According to rSCAN, tetragonal gallium aluminum arsenide (Ga2AlAs3) (I-4m2) has a harmonic average of the effective mass of holes over crystal directions of 0.166 m_e.
At the WC level, tetragonal potassium tantalum niobium oxide (K2TaNbO6) (P4/mmm) (shear strain of +4.5% between the [110] and [001] directions) (remark: doubtful) shows a harmonic average of the effective mass of holes over crystal directions of 1.494 m_e.
According to GGA-PBEsol, monoclinic magnesium zinc sulfide (Mg3ZnS4) (C2/m) ((010) in-plane biaxial strain of -1.2%) (remark: doubtful) has a harmonic average of the effective mass of holes over crystal directions of 0.678 m_e.
At the GGA-PBEsol level, monoclinic GeC3O8 (C2) shows a harmonic average of the effective mass of holes over crystal directions of 2.059 m_e.
At the r²SCAN level, trigonal MgGeNP (P3m1) shows a harmonic average of the effective mass of holes over crystal directions of 0.355 m_e.
At the WC level, monoclinic Si2COS (Cc) (uniaxial strain ∥ [010]: -2.4%, transverse dimensions constant) shows a harmonic average of the effective mass of holes over crystal directions of 1.162 m_e.
At the GGA-PBE level, W2MoO9 (Cmmm) (remark: doubtful: the gap is so narrow that the bands may be inverted) shows a harmonic average of the effective mass of holes over crystal directions of 1.926 m_e.
According to RPBE+D3, tetragonal silicon(IV) fluoride (SiF4) (I4/mmm) (at a pressure of 2 GPa) has a harmonic average of the effective mass of holes over crystal directions of 2.227 m_e.
At the LDA level, ZrCl4 (P2/c) (+3.6% shear strain between [001] and [010]) (remark: doubtful) shows a harmonic average of the effective mass of holes over crystal directions of 1.450 m_e.
According to GLLB-SC, cubic rubidium iodide (RbI) (Pm-3m) (at the lattice parameters of CsI) has a harmonic average of the effective mass of holes over crystal directions of 1.249 m_e.
According to rev-vdW-DF2, trigonal Ga4SeS3 (P-3m1) (P-3m1 ordered phase, 17% dissimilar pairs) has a harmonic average of the effective mass of holes over crystal directions of 0.317 m_e.
According to GGA-PBEsol, tetragonal barium titanium tin oxide (Ba2TiSnO6) (P4/mmm) ((100) plane strained biaxially by -2.4%, remaining dimensions unchanged) (remark: doubtful) has a harmonic average of the effective mass of holes over crystal directions of 1.047 m_e.
According to GGA-PBEsol, trigonal magnesium zinc oxide (Mg3Zn5O8) (P3m1) has a harmonic average of the effective mass of holes over crystal directions of 0.770 m_e.
At the GGA-PBE level, K4OI2 (I4/mmm) (+1% biaxial strain in the (100) plane) (remark: doubtful: the differences between the cells may be largely numerical noise or rounding) shows a harmonic average of the effective mass of holes over crystal directions of 1.734 m_e.
According to GGA-PBE, orthorhombic aluminum orthotantalate (AlTaO4) (Pbcn) (under uniaxial strain of +1% in the [010] direction) has a harmonic average of the effective mass of holes over crystal directions of 1.464 m_e.
At the mBJ level, tetragonal hafnium zirconium titanium oxide (HfZr2TiO8) (I-42m) (under uniaxial strain of +3% in the [100] direction) shows a harmonic average of the effective mass of holes over crystal directions of 1.984 m_e.